{"compound": "a-InGaZnO4 at a low density of 5.53 g/cm³", "system": "interstitial H (charge 0; as H on metal; nearest metals Zn at 1.8 Å, Zn at 1.8 Å, Zn at 3.4 Å, Zn at 3.4 Å and Ga at 3.5 Å)", "method": "LAK on r2SCAN geometries", "remark": "not checked against measurements; a learned potential made the glass; this form is never the stable one in HSE06", "root-mean-square width of the entire electron spin resonance spectrum arising from indium, gallium and hydrogen hyperfine interactions [mT]": 16.5, "rms width of the whole ESR spectrum from In, Ga and H hyperfine coupling with the dominant nucleus omitted [mT]": 4.2, "PR_spin (fraction of cell, ≈170 atoms)": 0.042}
{"compound": "a-Ga2O3", "system": "O vacancy holding one H (charge 0; as H on metal; the missing O was bonded to 3 Ga; nearest metals Ga at 1.1 Å, Ga at 1.8 Å, Ga at 3.0 Å, Ga at 3.5 Å and Ga at 3.7 Å)", "method": "HSE06 on r2SCAN geometries", "remark": "not checked against measurements; a learned potential made the glass; this form is never the stable one in HSE06", "root-mean-square width of the entire electron spin resonance spectrum arising from indium, gallium and hydrogen hyperfine interactions [mT]": 41.4, "rms width of the whole ESR spectrum from In, Ga and H hyperfine coupling with the dominant nucleus omitted [mT]": 7.4, "PR_spin (fraction of cell, ≈180 atoms)": 0.035}
{"compound": "a-InGaZnO (In:Ga:Zn = 1:3:6)", "system": "O vacancy (charge +1; the missing O was bonded to 1 Ga and 2 Zn; nearest metals Zn at 1.7 Å, Ga at 1.7 Å, Zn at 2.3 Å, Zn at 2.6 Å and Ga at 3.3 Å)", "method": "LAK on r2SCAN geometries", "remark": "not checked against measurements; a learned potential made the glass; this form is never the stable one in HSE06", "root-mean-square width of the entire electron spin resonance spectrum arising from indium, gallium and hydrogen hyperfine interactions [mT]": 61.3, "rms width of the whole ESR spectrum from In, Ga and H hyperfine coupling with the dominant nucleus omitted [mT]": 3.4, "PR_spin (fraction of cell, ≈150 atoms)": 0.051}
{"compound": "amorphous In-Ga-Zn oxide (In:Ga:Zn = 1:4:1)", "system": "O vacancy holding one H (charge 0; as H on metal; the missing O was bonded to 1 In, 1 Ga and 1 Zn; nearest metals Ga at 1.7 Å, In at 1.8 Å, Zn at 2.1 Å, Ga at 3.5 Å and Zn at 3.6 Å)", "method": "DFT (r2SCAN)", "remark": "not checked against measurements; a learned potential made the glass; it may ionize in a larger cell; this form is never the stable one in HSE06", "root-mean-square width of the entire electron spin resonance spectrum arising from indium, gallium and hydrogen hyperfine interactions [mT]": 183.3, "rms width of the whole ESR spectrum from In, Ga and H hyperfine coupling with the dominant nucleus omitted [mT]": 48.4, "PR_spin (fraction of cell, ≈170 atoms)": 0.052}